The reaction Si-N + HBr → Si-Br + H-N of one molecule with one Si-N bond in amorphous Si40O40N18C10H14 cell representing SiOCN with 11 at.% H (at one Si–N bond taken as typical, 1.74 Å long and at 107° and 139° to the leaving atom's other bonds, attacked Si coordinated to 3 O and 1 N, leaving N to 1 H and 2 Si) was studied in transition-state theory on r2SCAN+rVV10 (remark: not checked against measurements; the glass is a bond-switching model; may be several orders of magnitude too high; the attacked bond doesn't fully break; no tunnelling or back reaction), where its log10(k/s⁻¹) at 25 °C, with the molecule already next to the bond equals -25.3 and its common logarithm of the rate per bond in s⁻¹ at sorption equilibrium with 1 bar of gas at 25 °C equals -25.6.